With ωB97M-V/SMD//B3LYP-D4, we obtain for TS2 of Si–Si bond oxidation by H2O2(aq), Si(SiH3)F2–SiH3 silicon model cluster (4 further explicit waters, etchant at 1 mol/L, multistep oxidation; at this point: Si-O forms, Si-Si breaks, O-O breaks and H transfer) a Si–Si(leaving group) Wiberg bond index of 0.70, a partial charge on the central Si from IAO population analysis of 1.28 e and a net atomic charge of the leaving Si from IAO population analysis of 0.26 e.
With ωB97M-V/SMD//B3LYP-D4, we obtain for the first intermediate in the aqueous cleavage of the Si-Si bond of Si(SiH3)(OH)2-SiH3 (a cluster model of silicon) by F⁻ (4 further explicit waters, etchant at 1 mol/L, associative path; at this point: adduct) a Si–Si(leaving group) Wiberg bond index of 0.91, a partial charge on the central Si from IAO population analysis of 1.13 e, a net atomic charge of the leaving Si from IAO population analysis of 0.30 e and a Wiberg index of the Si–F bond just formed of 0.34.
Calculations on TS2 of Si–Si bond oxidation by H2SO5(aq), SiH(SiH3)(OH)–SiH3 silicon model cluster (3 further explicit waters, etchant at 1 mol/L, its parts already together, multistep oxidation; at this point: 2 Si-O bonds form, Si-Si breaks, O-O breaks and H transfer) with ωB97M-V/SMD//B3LYP-D4 (remark: probably too high, as this functional overestimates saddles with a long O-O bond) yield a Si–Si(leaving group) Wiberg bond index of 0.70, a partial charge on the central Si from IAO population analysis of 0.78 e, a net atomic charge of the leaving Si from IAO population analysis of 0.44 e and a WBI of the forming Si–O bond of 0.08.
Calculations on the first transition state in the aqueous cleavage of the Si-Si bond of SiF-Si at a corner of a ten-atom cage cut from silicon and capped with H, as on a (111) face (a cluster model of silicon) by acid hydrolysis with H3O⁺ (3 further explicit waters, etchant at 1 mol/L, associative path; at this point: Si-O forms and H transfer) with ωB97M-V/SMD//B3LYP-D4 yield a Si–Si(leaving group) Wiberg bond index of 0.87, a partial charge on the central Si from IAO population analysis of 0.68 e, a net atomic charge of the leaving Si from IAO population analysis of 0.10 e and a WBI of the forming Si–O bond of 0.42.
With ωB97M-V/SMD//B3LYP-D4, we obtain for the first intermediate in the aqueous cleavage of the Si-Si bond of SiHF-Si on an edge of a ten-atom cage cut from silicon and capped with H, as on a (100) face (a cluster model of silicon) by water (helped by NH3) (3 further explicit waters, etchant at 1 mol/L, associative path; at this point: adduct) a Si–Si(leaving group) Wiberg bond index of 0.75, a partial charge on the central Si from IAO population analysis of 0.97 e, a net atomic charge of the leaving Si from IAO population analysis of -0.11 e and a Wiberg index of the Si–O bond just formed of 0.69.
With ωB97M-V/SMD//B3LYP-D4, we obtain for the first activated complex in the wet oxidation of the Si-Si bond of silicon cluster Si(SiH3)2(OH)-SiH3 by H2O2 in aqueous solution (4 further explicit waters, etchant at 1 mol/L, multistep oxidation; at this point: Si-O forms and H transfer) a Si–Si(leaving group) Wiberg bond index of 0.91, a partial charge on the central Si from IAO population analysis of 0.65 e, a net atomic charge of the leaving Si from IAO population analysis of 0.31 e and a WBI of the forming Si–O bond of 0.30.
Calculations on the first transition state for oxidising the Si-Si bond of the cluster SiH2(SiH3)-SiH3 (modelling silicon) with HO2⁻ in water (1 further explicit water, etchant at 1 mol/L, multistep oxidation; at this point: Si-O forms) with ωB97M-V/SMD//B3LYP-D4 yield a Si–Si(leaving group) Wiberg bond index of 0.99, a partial charge on the central Si from IAO population analysis of 0.21 e and a net atomic charge of the leaving Si from IAO population analysis of 0.45 e.
With ωB97M-V/SMD//B3LYP-D4, we obtain for the first transition state in the aqueous cleavage of the Si-Si bond of Si(NH2)3-SiH3 (a cluster model of silicon-rich nitride) by F⁻ (3 further explicit waters, etchant at 1 mol/L, associative path; at this point: Si-F forms) a Si–Si(leaving group) Wiberg bond index of 0.90, a partial charge on the central Si from IAO population analysis of 1.39 e, a net atomic charge of the leaving Si from IAO population analysis of 0.31 e and a WBI of the forming Si–F bond of 0.15.